DFT results

tetragonal BiAu2Ag (space group P4/mmm) by r²SCAN → mean Ag Bader volume 16.9 Å³, mean Au Bader volume 21.6 Å³, mean Bi Bader volume 22.2 Å³
orthorhombic Rb3Y2B3O9 (space group Pna21) by r²SCAN → mean Rb Bader volume 24.8 Å³, mean Y Bader volume 12.5 Å³, mean B Bader volume 1.6 Å³, mean O Bader volume 16.7 Å³
rhombohedral Au4IrRh3La8 (space group R-3m) by r²SCAN → mean La Bader volume 22.9 Å³, mean Rh Bader volume 30.0 Å³, mean Ir Bader volume 31.9 Å³, mean Au Bader volume 34.6 Å³
tetragonal Ga3NiLa (space group I-4m2) by r²SCAN → mean La Bader volume 22.1 Å³, mean Ni Bader volume 16.6 Å³, mean Ga Bader volume 18.1 Å³
tetragonal La4Sr2As3N2 (space group I4/mmm) by r²SCAN+rVV10 → mean Sr Bader volume 21.7 Å³, mean La Bader volume 22.2 Å³, mean As Bader volume 42.3 Å³, mean N Bader volume 17.5 Å³
orthorhombic Ti6O2N (space group Pnnm) by r²SCAN → mean Ti Bader volume 13.0 Å³, mean O Bader volume 9.8 Å³, mean N Bader volume 11.3 Å³
tetragonal Ir3NiLa2Si4 (space group P-4m2) by r²SCAN → mean La Bader volume 19.4 Å³, mean Ni Bader volume 14.0 Å³, mean Ir Bader volume 23.7 Å³, mean Si Bader volume 12.5 Å³
orthorhombic SnIr2Si (space group Pmmn) by r²SCAN → mean Ir Bader volume 20.6 Å³, mean Sn Bader volume 17.5 Å³, mean Si Bader volume 8.4 Å³
monoclinic La3NTe3 (space group P21/c) by r²SCAN+rVV10 → mean La Bader volume 23.2 Å³, mean N Bader volume 16.1 Å³, mean Te Bader volume 46.6 Å³
rhombohedral ZnAu2NiSc4 (space group R-3m) by r²SCAN → mean Sc Bader volume 11.3 Å³, mean Ni Bader volume 22.1 Å³, mean Au Bader volume 29.2 Å³, mean Zn Bader volume 20.7 Å³
tetragonal RuFe2ScC (space group P4/mmm) by r²SCAN → mean Sc Bader volume 10.0 Å³, mean Fe Bader volume 12.7 Å³, mean Ru Bader volume 17.7 Å³, mean C Bader volume 8.9 Å³
monoclinic C11H22INO2 (space group P21) by r²SCAN+rVV10 → mean C Bader volume 7.7 Å³, mean H Bader volume 6.1 Å³, mean O Bader volume 16.1 Å³, mean N Bader volume 7.2 Å³, mean I Bader volume 57.8 Å³
NiTa4S8 (space group P63/mmc) by r²SCAN → mean Ni Bader volume 10.4 Å³, mean Ta Bader volume 12.9 Å³, mean S Bader volume 21.1 Å³
monoclinic LaSe2O6 (space group P21/c) by r²SCAN → mean La Bader volume 18.4 Å³, mean Se Bader volume 14.7 Å³, mean O Bader volume 16.2 Å³
triclinic C32H28N6NiO4 (space group P-1) by r²SCAN+rVV10 → mean N Bader volume 11.9 Å³, mean H Bader volume 6.4 Å³, mean Ni Bader volume 10.0 Å³, mean C Bader volume 10.7 Å³, mean O Bader volume 14.8 Å³
KNa2ThF8 (space group I-4m2) by r²SCAN → mean K Bader volume 17.2 Å³, mean Na Bader volume 8.7 Å³, mean Th Bader volume 17.2 Å³, mean F Bader volume 16.0 Å³